Simulation summary

| formula | space group | theory | result |
|---|---|---|---|
| RbCdAlBr6 | P312 | DD-RSH-CAM | calculated minimum direct energy gap 6.276 eV |
| Rh3Sn | Pm-3m | r2SCAN meta-GGA | λ 0.462; mean free path of electrons at room temperature 4.454 nm |
| Fe7Pd | Im-3m | DFT (PBEsol) | elastic constant C44 121.0 GPa; largest local spin magnetic moment μ_spin 2.695 Bohr magnetons; ν_H 0.303; v_L (polycrystal) 5.858 km/s; speed of sound (shear waves, polycrystal) 3.114 km/s; θ_D^el 455.0 K |
| KAlS2 | R-3m | DFT (PBEsol) | min. optical phonon freq. at Γ (imag. as negative) 116.7 cm^-1; average high-frequency dielectric constant 5.125; orientation-averaged phonon thermal conductivity at room temperature 5.029 W m-1 K-1; lattice thermal conductivity perpendicular to the c axis at room temperature 5.779 W m-1 K-1; c-axis component of the lattice thermal conductivity tensor at room temperature 3.529 W m-1 K-1; κ_l,avg (300 K, no isotope scattering) 5.066 W m-1 K-1 |